First-principles data

Ti2MoGe2Si4 (C222) by r²SCAN => calculated energy gap 0.00 eV
Cd$_{2}$Hg$_{2}$STe$_{3}$ (No. 160), (11$\bar{2}$0) surface plane, 6.7 Å film by HSEsol => calculated energy gap 1.65 eV
V$_{3}$Co$_{7}$ (No. 12), (100) surface plane, 12.4 Å film by LDA (remark: doubtful) => calculated energy gap 0.00 eV
TaNi$_{2}$Al$_{3}$ (No. 123) by HSE06 => calculated energy gap 0.00 eV